We ran r2SCAN+rVV10 on Li3Lu3Se5S (space group Cm) and found that its formation energy per atom is -1.96 eV/atom.

When Hf3PtCu2Zn3 (space group P-62m) is calculated with PET-MAD-S 1.6 (machine-learned potential) (remark: doubtful: it relaxed to a cell whose proportions differ from the given one's by over 8%), the formation energy per atom is -0.44 eV/atom.

When Ga3As2N (space group Cmc21) is calculated with r²SCAN, the formation energy per atom is -0.40 eV/atom.

We ran PBEsol on In4Hf2SnO12 (space group P1) and found that its formation energy per atom is -2.27 eV/atom.